Computed values

Compound; Method; Remark; Result
V atom substituting for Mo in a free-standing 2H-MoS2 monolayer at +4% biaxial strain; r2SCAN+rVV10; not checked against measurements; formation energy when neutral (from bcc V and bcc Mo) -0.04 eV
tungsten adatom defect on an unsupported 2H-WSe2 monolayer with 2% in-plane biaxial tensile strain; HSE06; "the same atoms are lower as another defect; not checked against measurements"; "formation energy when neutral (from bcc W) 6.00 eV; formation energy when neutral (W-rich) 6.00 eV; formation energy when neutral (Se-rich) 7.91 eV"
N_S substitution with a neighbouring V_S on the far side of free-standing 1L 2H-WS2; rev-vdW-DF2; not checked against measurements; formation energy when neutral (from N2 gas and α-S) 4.22 eV